1. HfF4(s) [C2/c], etch reaction HfF4(s) + CF3COOH(g) → HfF3(CF3COO)(g) + HF(g): rev-vdW-DF2//r2SCAN+rVV10 (remark: only r2SCAN+rVV10 has a lab check's verdict) overall reaction energy per atom removed 2.29 eV
2. fluorinated alpha-Al2O3(0001), 15.3 F/nm², reaction Al* + 3 F* + Zn(C2H5)2(g) → Al vacancy + AlF2(C2H5)(g) + ZnF(C2H5)(g) at a top Al atom (originally bonded to 3 O and 3 F), 1.37 nm² cell: RPBE//r2SCAN+rVV10 (remark: r2SCAN+rVV10 missed its lab check on which materials etch) overall reaction energy per atom removed 2.91 eV
3. MgF2(110), reaction Mg* + 2 F* + 2 NH3(g) → Mg vacancy + MgF2(NH3)2(g) at a top Mg atom (originally bonded to 5 F), 1.58 nm² cell: ωB97M-V//r2SCAN+rVV10 (remark: not checked against measurements) overall reaction energy per atom removed 3.75 eV
4. α-AlF3(01-12) carrying one AlF3 adspecies, reaction Al* + 3 F* + HCOOH(g) → AlF2(HCOO)(g) + HF(g) at the added Al atom (originally bonded to 5 F), 1.92 nm² cell: RPBE//r2SCAN+rVV10 (remark: r2SCAN+rVV10 missed its lab check on which materials etch) overall reaction energy per atom removed 1.64 eV
5. pristine wurtzite ZnO(10-10), reaction Zn* + 2 HCl(g) + THF(g) → Zn vacancy holding 2 H + ZnCl2(THF)(g) at a top Zn atom (originally bonded to 3 O), 1.34 nm² cell: HSE06-D3(BJ)//r2SCAN+rVV10 (remark: not checked against measurements) overall reaction energy per atom removed -1.96 eV
6. FeCl2 (10-14) surface, reaction Fe* + 2 Cl* + 2 PMe3(g) → Fe vacancy + FeCl2(PMe3)2(g) at a top Fe atom (originally bonded to 5 Cl), 1.50 nm² cell: HSE06-D3(BJ)//r2SCAN+rVV10 (remark: not checked against measurements; includes a rearrangement of the surface; the vacancy's form may be peculiar to r2SCAN+rVV10) overall reaction energy per atom removed 0.92 eV
7. NiCl2 (10-14) surface, reaction Ni* + 2 Cl* + CF3COOH(g) → Ni vacancy + NiCl(CF3COO)(g) + HCl(g) at a top Ni atom (originally bonded to 5 Cl), 1.44 nm² cell: rev-vdW-DF2//r2SCAN+rVV10 (remark: r2SCAN+rVV10 missed its lab check on which materials etch) overall reaction energy per atom removed 3.20 eV
8. chlorinated m-HfO2(-111) with 9.2 Cl/nm², reaction Hf* + 4 Cl* + 3 Hacac(g) → Hf vacancy + HfCl(acac)3(g) + 3 HCl(g) at a top Hf atom (originally bonded to 4 O and 3 Cl), 1.31 nm² cell: r2SCAN+rVV10 (remark: this method missed its lab check on which materials etch; includes the strain of a crowded layer; may include a rearrangement of the surface) overall reaction energy per atom removed 0.61 eV
9. GaF3(01-12) surface at its five-coordinated site, reaction Ga* + 3 F* + 2 pyridine(g) → Ga vacancy + GaF3(py)2(g) (py = pyridine) at a top Ga atom (originally bonded to 5 F), 2.01 nm² cell: ωB97M-V//r2SCAN+rVV10 (remark: not checked against measurements) overall reaction energy per atom removed 1.88 eV
10. La2O3(s) [P-3m1], etch reaction 1/2 La2O3(s) + 3 Hacac(g) → La(acac)3(g) + 1.5 H2O(g): rev-vdW-DF2//r2SCAN+rVV10 (remark: only r2SCAN+rVV10 has a lab check's verdict) overall reaction energy per atom removed -0.26 eV
11. LaF3(s) [P-3c1], etch reaction LaF3(s) + 3 HCl(g) → LaCl3(g) + 3 HF(g): RPBE//r2SCAN+rVV10 (remark: only r2SCAN+rVV10 has a lab check's verdict) overall reaction energy per atom removed 2.70 eV
12. ScF3(s) [Pm-3m], etch reaction ScF3(s) + CO(g) → ScF3(CO)(g): HSE06-D3(BJ)//r2SCAN+rVV10 (remark: only r2SCAN+rVV10 has a lab check's verdict) overall reaction energy per atom removed 3.11 eV
13. SnF4(001), reaction Sn* + 4 F* + pyridine(g) → Sn vacancy + SnF4(py)(g) (py = pyridine) at a top Sn atom (originally bonded to 6 F), 1.65 nm² cell: r2SCAN+rVV10 (remark: not checked against measurements) overall reaction energy per atom removed 3.11 eV
14. MnCl2 (10-14) surface, reaction Mn* + 2 Cl* + 2 pyridine(g) → Mn vacancy + MnCl2(py)2(g) (py = pyridine) at a top Mn atom (originally bonded to 5 Cl), 1.58 nm² cell: RPBE//r2SCAN+rVV10 (remark: not checked against measurements) overall reaction energy per atom removed -0.40 eV
15. β-ZrF4(100), reaction Zr* + 4 F* + 2 NH3(g) → Zr vacancy + ZrF2(NH2)2(g) + 2 HF(g) at a top Zr atom (originally bonded to 6 F), 1.54 nm² cell: ωB97M-V//r2SCAN+rVV10 (remark: r2SCAN+rVV10 missed its lab check on which materials etch) overall reaction energy per atom removed 5.96 eV
16. bulk CoCl2 [R-3m], etch reaction CoCl2(s) + HCOOH(g) → CoCl(HCOO)(g) + HCl(g): r2SCAN+rVV10 overall reaction energy per atom removed 2.52 eV